Calculated properties

With GGA-PBEsol, we obtain for stannite copper zinc tin selenide (-1% biaxial strain in the (110) plane) a strain energy E_s of 1.573 meV/atom and an average of the two in-plane principal stresses (tension taken as positive) of -1.117 GPa.

With GGA-PBEsol, we obtain for In₂SnBi₂ intermetallic (No. 12) (+1% biaxial strain in the (100) plane, other dimensions held) a strain energy E_s of 1.874 meV/atom and an average of the two in-plane principal stresses (tension taken as positive) of 0.997 GPa.